Computed values

## gas-phase dissociation B(allyl)Cl2⁻ → BCl2⁻ + allyl
ωB97M-V//ωB97X-D3(BJ) results
remark: not checked against measurements
dissociation energy at 0 K: 2.82 eV